{"compound": "film of Mo(110) on SiO2(001) (α-cristobalite type)", "method": "r2SCAN+rVV10", "vertical distance across the interface [Å]": 1.57}
{"compound": "film of W(110) on rock salt-structured MgO(001)", "method": "r2SCAN+rVV10", "vertical distance across the interface [Å]": 2.53}
{"compound": "film of Ni(001) on scheelite-structured HfGeO4(001)", "method": "r2SCAN+rVV10", "vertical distance across the interface [Å]": 1.53}
{"compound": "Au(001) on TeO2(101) (paratellurite structure)", "method": "r2SCAN+rVV10", "vertical distance across the interface [Å]": 2.36}
{"compound": "film of V(110) on La-terminated X1 oxyorthosilicate-structured La2SiO5(010)", "method": "r2SCAN+rVV10", "vertical distance across the interface [Å]": 1.25}
{"compound": "Ir(111) on SnO2(100) (rutile structure)", "method": "r2SCAN+rVV10", "vertical distance across the interface [Å]": 1.83}
{"compound": "film of Ru(0001) on TaN(110) (rock salt type)", "method": "r2SCAN+rVV10", "vertical distance across the interface [Å]": 2.04}
{"compound": "film of Cr(110) on Al2O3(01−12) (corundum type)", "method": "r2SCAN+rVV10", "vertical distance across the interface [Å]": 1.92}
{"compound": "film of Ni(111) on delafossite-structured CuAlO2(01−12)", "method": "r2SCAN+rVV10", "vertical distance across the interface [Å]": 2.00}
{"compound": "film of Y(0001) on scheelite-structured LiYF4(112)", "method": "r2SCAN+rVV10", "vertical distance across the interface [Å]": 2.26}
{"compound": "film of Ta(110) on Sr-terminated orthorhombic perovskite-structured SrHfO3(010)", "method": "r2SCAN+rVV10", "vertical distance across the interface [Å]": 2.46}
{"compound": "V(110) on LaScO3(100) (orthorhombic perovskite structure)", "method": "r2SCAN+rVV10", "vertical distance across the interface [Å]": 1.41}